First-principles data

At the GGA-PBE level, V7Ru6C8 (P6/m) shows a magnetic moment of 0.00 μB/atom. According to DFT-LDA, VCuI2H (P2/m) has a magnetic moment of 0.00 μB/atom. At the DFT-LDA level, RbVMnO6 (Imma) (under biaxial strain of +2.25% in the (100) plane, other dimensions fixed) shows a magnetic moment of 0.11 μB/atom. At the PBE+U level, SrBi2Fe2O7 (R32) shows a magnetic moment of 0.00 μB/atom. According to r2SCAN meta-GGA, Fe2Ir2O7 (Fd-3m) has a magnetic moment of 0.99 μB/atom. According to DFT-LDA, an ultrathin sheet of manganese selenophosphate has a magnetic moment of 0.36 μB/atom. At the GGA-PBEsol level, Ba3Ru2O7 (I4/mmm) (remark: doubtful) shows a magnetic moment of 0.20 μB/atom. At the GGA-PBE level, CdMn2ZnS4 (Pm) (remark: not the ground state) shows a magnetic moment of 1.25 μB/atom.